Computed values

Task: estimate the vdW-DF-cx result for ordered Mg0.6Zn0.4Se (No. 119).
Answer: hole effective mass mh* harmonically averaged over directions 0.468 m_0

Task: estimate the DFT-HSE06 result for Ca1 Cl4 Sn1 (No. 12) (on the lattice of CaSnBr4).
Answer: calculated smallest valence-to-conduction band gap at the same k-point 4.086 eV